compound	space group	system	method	ionization energy [eV]
tetragonal Cd5 S4 Se1	I-4	(100) slab, slab thickness = 4.6 Å	hybrid DFT (HSE06)	6.61